Calculated properties

rhombohedral InGaAsSb (space group R3m) by WC => density of states within about 0.4 eV of the Fermi level 0.103 states/eV per atom
hexagonal MoZrS$_4$ (space group P$\bar{6}$m2), Se$_{\mathrm{S}}$ (next to 3 Mo), site fraction 1/16 by PBE+D3(BJ) => density of states within about 0.4 eV of the Fermi level 0.187 states/eV per atom
orthorhombic Ti$_2$NbMoSi$_8$ (space group C222) by LDA => density of states within about 0.4 eV of the Fermi level 0.351 states/eV per atom
orthorhombic LiMg$_{14}$Sn (space group Amm2), neutral V$_{\mathrm{Mg}}$ (site 6 of 7), 32-atom simulation cell by r²SCAN => density of states within about 0.4 eV of the Fermi level 0.362 states/eV per atom